{"compound": "aqueous Si(OH)2F-OSiH3 + HF2⁻ reaction (Si–O cleavage, SiO2 cluster model)", "system": "1 M etchant, 6 more waters treated explicitly, associative channel", "method": "B3LYP-D4/C-PCM", "remark": "this method missed its lab check", "Gibbs free energy increase at 25 °C between the two points that define the ωB97M-V barrier [kJ/mol]": 31.2}